[r²SCAN+rVV10] rhombohedral FrPt₂S₃ (space group R-3m): atomic volume = 26 Å³/atom
[DFT (r2SCAN)] tetragonal Ni₁₅RhAl₄ (space group P4/mmm): atomic volume = 11 Å³/atom
[r²SCAN+rVV10] trigonal NaMgSbCl₆ (space group P-31c): atomic volume = 25 Å³/atom
[DFT (r2SCAN)] orthorhombic Sr₅Ga₂F₁₆ (space group Ccce): atomic volume = 15 Å³/atom